Simulation summary

Within r2SCAN+U+rVV10, NH10Fe3S2O14 (C2, no. 5) is found to have a largest local spin moment inside an integration sphere of 4.03 μ_B.